DFT-HSE06 gives C8H8BrNO2 (P2_1) a calculated minimum direct energy gap of 3.57 eV and a calculated E_g (with SOC) of 3.35 eV.
DFT-HSE06 predicts that F6 Hg1 Pd1 Tl2 (Fm-3m) has a calculated minimum direct energy gap of 2.65 eV.
DFT-HSE06 gives Ag1 Br1 S2 Te1 (P2_1/m) a calculated minimum direct energy gap of 0.26 eV, a calculated E_g (with SOC) of 0.13 eV and a calculated direct band gap with SOC of 0.26 eV.
DFT-HSE06 predicts that Br6 La1 Pu1 Rb1 (P-31c) has a calculated minimum direct energy gap of 1.60 eV.
DFT-HSE06 predicts that C12H12BiI3N2 (P-1) has a calculated minimum direct energy gap of 3.30 eV, a calculated E_g (with SOC) of 2.72 eV and a calculated direct band gap with SOC of 2.78 eV.
DFT-HSE06 predicts that Co1 F8 Na2 Ti1 (Cmmm) has a calculated minimum direct energy gap of 3.33 eV.
r2SCAN+rVV10 gives Mg(HF)2(AsF6)2 (P-1) a calculated minimum direct energy gap of 6.34 eV.
DFT-r2SCAN predicts that Bi1 Li1 Mg2 Na2 O6 (C2/m) has a calculated minimum direct energy gap of 2.81 eV and a calculated E_g (with SOC) of 2.73 eV.